DFT results

When an O atom (bonded to 2 Si at 1.61 Å with an angle of 134°; 2.6 Å from the defect's centre; 1.3 Å into the amorphous SiO2 from the Si/SiO2 interface at the channel's upper face) at interstitial O (charge 0; 0.8 Å into the Si from the Si/SiO2 interface at the channel's upper face) in a stack of HfO2/SiO2 on Si(001) is calculated with DFT-HSE06 (remark: one small model of the interface), the IAO atomic charge of oxygen in the electronic ground state is -0.92 e. We ran DFT-HSE06 on an O atom (bonded to 1 C at 1.11 Å; bonded to the added C; 6.0 Å into the amorphous SiO2 from the interface) at interstitial C (charge +2; 5.2 Å into the amorphous SiO2 from the interface) in a stack of SiO2/4H-SiC(1-100) interface (remark: one small model of the interface; atoms move off their sites) and found that its IAO atomic charge of oxygen in the electronic ground state is -0.03 e. When an O atom (bonded to 1 H at 0.97 Å, 1 Ga at 1.94 Å, 1 Zn at 2.06 Å and 1 In at 2.29 Å; bonded to the added H; 5.5 Å into the amorphous InGaZnO4 from the interface) at an O vacancy with added 2 H (charge +2; 5.1 Å into the amorphous InGaZnO4 from the interface) in a stack of amorphous InGaZnO4 with an amorphous HfO2 overlayer is calculated with DFT-HSE06 (remark: one small model of the interface; includes a wider rearrangement of the stack; the passivant doesn't stay bonded at the defect), the IAO atomic charge of oxygen in the electronic ground state is -0.78 e. When an O atom (bonded to 2 Si at 1.57 to 1.68 Å with an angle of 132°; 2.9 Å from the defect's centre; 3.2 Å into the amorphous SiO2 from the interface at the Ga face (0001) of GaN) at an O vacancy (charge +2; 0.7 Å into the amorphous SiO2 from the interface at the Ga face (0001) of GaN) in a stack of SiO2 on the polar faces of GaN is calculated with DFT-HSE06 (remark: one small model of the interface), the IAO atomic charge of oxygen in the electronic ground state is -0.88 e.